First-principles data

compound  system  theory  remark  result
V_O defect in the interface region of a-HfO₂ on a-InGa₃Zn₂O₈  0.7 Å from interface 2 in a-InGa₃Zn₂O₈, coordinated by 1 Ga, 1 Hf and 1 Zn  HSE06 hybrid DFT  one site in one model; one charge is only metastable; not converged with the cell's size; a lower structure may be missing; this method missed its lab check  thermodynamic transition level ε(+2/+1) relative to the valence band maximum of amorphous InGa₃Zn₂O₈ 3.91 eV; E_CBM(a-InGa₃Zn₂O₈) − ε(+2/+1) -1.05 eV; thermodynamic transition level ε(+2/+1) relative to the valence band maximum of amorphous HfO₂ 3.83 eV; E_CBM(a-HfO₂) − ε(+2/+1) 1.73 eV
an O vacancy near the interface of amorphous Al2O3 on amorphous InGa3Zn2O8  1.1 Å into the amorphous InGa3Zn2O8 from interface 1  HISS  one site in one model; one charge is only metastable; the glass itself may hold the carrier; a lower structure may be missing; the same calculation in HSE06 missed its lab check  thermodynamic transition level ε(+2/0) relative to the valence band maximum of amorphous InGa₃Zn₂O₈ 4.28 eV